First-principles data

Q: What does DFT-r2SCAN give for AlGa2InP4(010) surface (space group Cm) (9.8 Å slab)?
A: The nearest-neighbor distance averaged over all atoms is 2.358 angstrom, the film thickness (nucleus to nucleus) is 8.470 angstrom and the shortest interatomic contact is 2.288 angstrom.

Task: estimate the DFT-PBEsol result for O4VW(100) surface (space group Cmmm) (9.9 Å slab) (remark: not the ground state).
Answer: nearest-neighbor distance averaged over all atoms 1.879 angstrom, film thickness (nucleus to nucleus) 9.122 angstrom and shortest interatomic contact 1.751 angstrom

Task: estimate the DFT-PBEsol result for the (010) surface of InAl2PAs2 (space group Cm) (6.1 Å film).
Answer: nearest-neighbor distance averaged over all atoms 2.417 angstrom, film thickness (nucleus to nucleus) 4.726 angstrom and shortest interatomic contact 2.326 angstrom

Q: What does DFT-PBE give for the (100) surface of Pb2Be2MgS5 (space group C2/m) (6.4 Å film)?
A: The nearest-neighbor distance averaged over all atoms is 2.300 angstrom, the film thickness (nucleus to nucleus) is 4.973 angstrom and the shortest interatomic contact is 2.007 angstrom.

Task: estimate the DFT-PBEsol result for a film, in (110) orientation, of nickel monoaluminide (NiAl) (approximately 8 Å thick, with Pt on the outermost Al sites).
Answer: nearest-neighbor distance averaged over all atoms 2.456 angstrom, out-of-plane distance between the outermost atoms 6.442 angstrom and substituent–host nearest-neighbor distance in the film 2.493 angstrom

Task: estimate the PBE+D3(BJ) result for a sheet of Sb4S3Te3 (space group Cm) (3 layers).
Answer: nearest-neighbor distance averaged over all atoms 2.771 angstrom, out-of-plane distance between the outermost atoms 26.72 angstrom and avg. interlayer spacing 9.702 angstrom

Task: estimate the DFT-PBE result for the (10-11) surface of Ga3Ge2 (space group R-3m) (7.9 Å film).
Answer: nearest-neighbor distance averaged over all atoms 2.744 angstrom, film thickness (nucleus to nucleus) 6.738 angstrom and shortest interatomic contact 2.701 angstrom

Task: estimate the DFT (LDA) result for a (010)-oriented surface of molybdenum nickel boride (Mo2NiB2) (space group Immm) (6.7 Å slab).
Answer: nearest-neighbor distance averaged over all atoms 2.016 angstrom, film thickness (nucleus to nucleus) 5.903 angstrom and shortest interatomic contact 1.709 angstrom

Q: What does DFT-PBEsol give for B4MoW(11-20) surface (space group R3m) (9.0 Å slab)?
A: The nearest-neighbor distance averaged over all atoms is 1.900 angstrom, the film thickness (nucleus to nucleus) is 7.673 angstrom and the shortest interatomic contact is 1.661 angstrom.

Task: estimate the r2SCAN+D3(BJ) result for a 2D sheet of monoclinic tantalum ditelluride (space group C2/m) (thickness 1 layer).
Answer: nearest-neighbor distance averaged over all atoms 2.741 angstrom, out-of-plane distance between the outermost atoms 3.982 angstrom, a-axis lattice constant 3.628 angstrom and cell parameter along the b axis 19.19 angstrom

Q: What does rev-vdW-DF2 give for a 2D sheet of zinc chloride (ZnCl2) (space group R-3m) (3 layers thick)?
A: The nearest-neighbor distance averaged over all atoms is 2.472 angstrom, the out-of-plane distance between the outermost atoms is 14.42 angstrom and the avg. interlayer spacing is 5.833 angstrom.

Q: What does DFT-PBEsol give for the (110) surface of RuRh2CoAl4 (space group P4mm) (6.2 Å film)?
A: The nearest-neighbor distance averaged over all atoms is 2.499 angstrom, the film thickness (nucleus to nucleus) is 4.273 angstrom and the shortest interatomic contact is 2.378 angstrom.